Computed values

Task: estimate the r²SCAN result for 4H-SiC (P63mc) with S on 2.78% of the C sites (1.3×10²¹ cm⁻³) (periodic array of neutral dopants, site beside 4 Si (hexagonal), at the undoped r2SCAN lattice, site symmetry m) (remark: not checked against measurements; another form is close in energy, and other methods may prefer it).
Answer: c-axis strain ε_c for an unconstrained cell 0.493 %, in-plane lattice strain (⊥ c) on relaxing the cell 0.496 %, relative change in lattice parameter per unit dopant concentration 3.68 Å3 and theoretical E_g(strained) − E_g(unstrained) for the dopant-induced lattice strain alone 0.001 eV